1. orthorhombic CoNiSi₂ [Pmm2, no. 25]: SevenNet-l3i5 (machine-learned potential) mean atomic volume 11.3 Å³ per atom